We ran LDA on the (10-10) face of hexagonal In1 Sc2 [P6_3/mmc] (12.9 Å film) and found that its vacuum work function is 3.93 eV. When the (110) face of CuAu-type NaBi (12.0 Å film) is calculated with r2SCAN, the vacuum work function is 3.57 eV. When an ultrathin sheet of rhombohedral As1 Br1 Ta1 [R3m] (3 layers) is calculated with PBEsol (remark: doubtful), the vacuum work function is 3.81 eV. We ran LDA on the (001) face of monoclinic Co1 Pd1 Si2 [P2_1] (13.8 Å film) and found that its vacuum work function is 4.99 eV. When a slab model of the (100) surface of ordered PtGe0.5Si0.5 (about 7 Å thick (on the ordered crystal's own axes), with Pb for the outermost Ge) is calculated with LDA, the vacuum work function is 4.67 eV. When the point defect Cl_S (site 1 of 3) in a sheet of Mo1 Nb1 S3 Se1 (16.7% Cl) is calculated with WC, the vacuum work function is 5.54 eV. We ran PBEsol on the (10-10) surface of ThRhAl [P-62m] (6.1 Å film) and found that its vacuum work function is 2.95 eV. We ran PBEsol on the (10-10) face of rhombohedral Al1 Cu1 [R-3m] (4.8 Å film) and found that its vacuum work function is 4.48 eV. We ran PBE on the (11-20) face of hexagonal titanium aluminide [P-6m2] (8.6 Å film) and found that its vacuum work function is 3.37 eV. We ran LDA on the (100) face of tetragonal Ge1 Te1 Zr1 [P4/nmm] (15.5 Å film) and found that its vacuum work function is 4.40 eV. We ran LDA on an ultrathin sheet of 3R-MoSSe (5 layers) (remark: doubtful) and found that its vacuum work function is 5.87 eV. When a slab model of the (100) surface of indium antimonide (about 12 Å thick) is calculated with PBE, the vacuum work function is 4.34 eV. We ran PBEsol on the (010) face of orthorhombic Co1 Pt1 Si2 [Pmc2_1] (11.8 Å film) and found that its vacuum work function is 4.78 eV. When a slab model of the (111) surface of cobalt (about 10 Å thick) is calculated with PBEsol, the vacuum work function is 5.20 eV. When the (010) surface of GeSi4C [Imm2] (7.3 Å film) is calculated with MS2, the vacuum work function is 4.81 eV. We ran PW91 on the (111) face of AuCu3-type LaTl3 (11.1 Å film) and found that its vacuum work function is 3.48 eV. When the (0001) face of hexagonal Rh3 W1 [P6_3/mmc] (8.7 Å film) is calculated with PBE, the vacuum work function is 5.00 eV. We ran r2SCAN on the (111) face of cubic nickel disilicide [Fm-3m] (12.4 Å film) and found that its vacuum work function is 4.61 eV. As measured, NiSi2 (Fm-3m) has a work function of 5.03 eV. When the (001) surface of Ti [Fm-3m] (8.2 Å film) is calculated with PBE, the vacuum work function is 3.99 eV. In the lab, Ti (P63/mmc) shows a work function of 4.33 eV (clean surface in vacuum). When the (110) face of tetragonal Al1 Pt1 [P4/mmm] (18.1 Å film) is calculated with PBEsol, the vacuum work function is 4.86 eV. When the (001) face of MoAlB MAB phase (4.6 Å film) is calculated with vdW-DF, the vacuum work function is 4.15 eV. When a slab model of the (001) surface of niobium carbide (about 11 Å thick) is calculated with PBEsol, the vacuum work function is 3.77 eV. When the (10-10) face of hexagonal gold monosulfide [P6_3mc] (6.6 Å film) is calculated with PBEsol, the vacuum work function is 5.76 eV. We ran PW91 on the (11-20) face of trigonal B1 Ga1 In1 P3 [P3m1] (5.6 Å film) (remark: doubtful) and found that its vacuum work function is 4.83 eV. We ran PBEsol on the (001) face of monoclinic ordered NiGe0.5Si0.5 [P2_1] (9.2 Å film) and found that its vacuum work function is 4.62 eV. When the (010) face of orthorhombic C1 N1 Ti2 [Pmmn] (6.4 Å film) is calculated with PBEsol, the vacuum work function is 3.50 eV. When the (111) face of CaF2-type cobalt disilicide (9.2 Å film) is calculated with PBEsol, the vacuum work function is 5.22 eV. In the lab, CoSi2 (Fm-3m) shows a work function of 4.4 eV. We ran PBE on the (10-10) surface of LaPd2In [P63/mmc] (8.0 Å film) and found that its vacuum work function is 3.26 eV. We ran PBE on the (110) face of tetragonal ordered Nb0.5Ta0.5C [P4/mmm] (6.7 Å film) and found that its vacuum work function is 3.49 eV. When the (001) face of fcc platinum (9.8 Å film) is calculated with RPBE, the vacuum work function is 5.49 eV. Measurements on Pt (Fm-3m) find a work function of 5.65 eV (thermionic). We ran optB88-vdW on the (0001) surface of alpha-Zr [P63/mmc] (7.7 Å film) and found that its vacuum work function is 3.84 eV. Experimentally, Zr (P63/mmc) has a work function of 4.21 eV (polycrystal, thermionic). When the (100) face of tetragonal As2 Ba1 Cu1 Ni1 [I-4m2] (4.2 Å film) is calculated with LDA, the vacuum work function is 4.69 eV.